First-principles data

r²SCAN gives Pt5Rh2Al7 in Cmmm a theoretical electronic band gap of 0.00 eV.
HSE12 gives Re₆Fe₇ in #166 a theoretical electronic band gap of 0.00 eV.
LDA+U gives Ti₂LaKO₆ in #38 (started as Amm2) a theoretical electronic band gap of 2.12 eV.
LDA gives NiAgCu2 in P2/m (-1% biaxial strain in the (100) plane) a theoretical electronic band gap of 0.00 eV.
LDA predicts that InCo₆Ni in #123 has a theoretical electronic band gap of 0.00 eV.
r²SCAN gives MnBAsO in #26 a theoretical electronic band gap of 0.00 eV.
HSE12s predicts that MnNiS2O8 in P-3m1 has a theoretical electronic band gap of 6.67 eV.
HSE06+D3(BJ) predicts that ReNb₂ZrS₈ in #156 has a theoretical electronic band gap of 0.00 eV.